First-principles data

crystal; system; theory; remark; result
solid Pd(C9H12F6NO2)2 (C9H12F6NO2 has SMILES COCCN=C(C)CC([O-])(C(F)(F)F)C(F)(F)F); molecular crystal, space group P-1, 1 formula unit per primitive cell; r2SCAN+rVV10//rev-vdW-DF2; the same calculation in rev-vdW-DF2 missed its lab check on differences between like compounds; "electronic sublimation energy (no vibrational corrections) 184.4 kJ/mol; subl. enthalpy (298 K) 178.7 kJ/mol"
CHBr2⁺ + H + 2e⁻ channel in electron ionization of gaseous CH2Br2; -; CCSD(T)//ωB97X-D3(BJ); -; reaction threshold energy from thermochemistry at 0 K 12.20 eV
SiO2 (amorphous); reaction Si-O + H2 → Si-H + H-O of one molecule with one Si-O bond, at one 1.64 Å bond picked for a low product, with the attacked Si bonded to 4 O, and the leaving O to 2 Si at an angle of 157° to the bond; transition-state theory on r2SCAN+rVV10; "not checked against measurements; a learned potential made the glass; no tunnelling or back reaction"; decadic logarithm of the kinetic prefactor in s⁻¹ with the zero-point vibrational term at 900 °C 11.7
non-crystalline In–Ga–Zn oxide with [In]:[Ga]:[Zn] = 3:1:1; "O atom (bonded to 3 In and 1 Ga; to 2 In and 1 Ga without the defect; 3.89 Å from the defect) at an O vacancy (charge +2; the missing O was bonded to 2 In and 2 Zn; nearest metals Zn at 2.2 Å, Zn at 2.7 Å, In at 2.9 Å, Ga at 3.1 Å and Ga at 3.1 Å)"; DFT (r2SCAN); "not checked against measurements; a learned potential made the glass; without the cell's charged background, about 0.2 eV higher per unit of positive charge; with the core hole its sign may differ"; "O 1s binding energy shift in the initial-state approximation, relative to the O mean in the pristine film 0.04 eV; O 1s binding energy shift without final-state effects, relative to the same atom in the absence of the defect 0.25 eV"